[transition-state theory on RPBE with r²SCAN+rVV10's prefactor] single copper adatom on copper (100) with gallium on a quarter of the top-layer lattice sites (remark: not checked against measurements; the added element's arrangement is assumed): rate per path of hopping in the easiest direction (25 °C) = 17000 s⁻¹, rate per path of hopping in the easiest direction (100 °C) = 790000 s⁻¹, rate per path of hopping in the easiest direction (250 °C) = 6.4e+07 s⁻¹, rate per path of hopping in the easiest direction (400 °C) = 7.4e+08 s⁻¹
[transition-state theory on RPBE with r²SCAN+rVV10's prefactor] Ir_1 on Ta(100) (remark: the same calculation in r2SCAN+rVV10 missed its lab check on barriers): rate per path of hopping in the easiest direction (25 °C) = 6.3e-23 s⁻¹, rate per path of hopping in the easiest direction (100 °C) = 5.7e-16 s⁻¹, rate per path of hopping in the easiest direction (250 °C) = 4.8e-08 s⁻¹, rate per path of hopping in the easiest direction (400 °C) = 0.0012 s⁻¹
[transition-state theory on r²SCAN+rVV10] single ruthenium adatom on ruthenium (0001) with gold on a quarter of the top-layer lattice sites (remark: not checked against measurements; the slab's magnetism may be an artefact; the added element's arrangement is assumed): rate per path of hopping in the easiest direction (25 °C) = 1.8e-11 s⁻¹, rate per path of hopping in the easiest direction (100 °C) = 9.5e-07 s⁻¹, rate per path of hopping in the easiest direction (250 °C) = 0.23 s⁻¹, rate per path of hopping in the easiest direction (400 °C) = 220 s⁻¹
[transition-state theory on RPBE with PBEsol's prefactor] a single Rh adatom on Rh(111) with Cu in a quarter of its top layer (remark: not checked against measurements; the added element's arrangement is assumed): rate per path of hopping in the easiest direction (25 °C) = 1.4e+06 s⁻¹, rate per path of hopping in the easiest direction (100 °C) = 2.4e+07 s⁻¹, rate per path of hopping in the easiest direction (250 °C) = 6.3e+08 s⁻¹, rate per path of hopping in the easiest direction (400 °C) = 3.8e+09 s⁻¹